## ZnLaCsF6 [P312]
PBEsol+U results
effective mass of electrons: 0.62 m0